Simulation summary

tetragonal YZrInGa (P4mm)
functional: PBEsol
compression modulus: 86 GPa

zinc gallate spinel, at 6 gigapascals
functional: revPBE0
calculated smallest direct gap: 5.552 eV

rhombohedral Cd₄ZnS₂Te₃ (R3m)
functional: PBEsol
remark: doubtful: the gap is so narrow that the bands may be crossed or inverted
calculated smallest direct gap: 0.098 eV

orthorhombic Ba₄Pt₄Zn₃Cd (Imm2)
functional: r2SCAN
atomic volume: 26.8 Å^3/atom

orthorhombic TaMo₅ (Cmmm), +1% biaxial strain parallel to (001)
functional: HSE06
atomic volume: 16.0 Å^3/atom

orthorhombic molybdenum diphosphide (Cmc2₁), under uniaxial strain of -1% in the [100] direction
functional: r2SCAN
first-shell Mo bond distance (max.): 2.509 Å
strain averaged over the two transverse directions: 0.210 %

monoclinic Ti₆C₃N₂ (C2/m)
functional: vdW-DF2
atomic volume: 11.4 Å^3/atom

wurtzite ZnO (P63mc), -0.5% uniaxial strain along [1-100]
functional: optB88-vdW
strain-induced change in total energy: 0.096 meV per atom
uniaxial normal stress (compression negative): -0.529 GPa

cubic CaLiScIn (F-43m)
functional: SevenNet-l3i5 (machine-learned potential)
remark: without LO-TO splitting
highest optical phonon frequency at Γ: 207 1/cm

cubic Cs₂SrPbCl₆ (Fm-3m), at the lattice parameters of Cs₂SrCdCl₆
functional: HSE06
⟨d_NN⟩: 2.963 Å
average distance from the Pb site to its 6 nearest neighbors: 2.751 Å

tetragonal Hf₂NbAu (P4/mmm)
functional: PET-MAD-S 1.6 (machine-learned potential)
single-crystal elastic constant C44: 73.85 GPa
ν (Hill average): 0.362

wurtzite indium nitride, shear strain of +1.5% between the [1-100] and [0001] directions
functional: vdW-DF3-opt1
lowest Γ-point phonon frequency excluding acoustic modes (imaginary reported as negative): 82.72 1/cm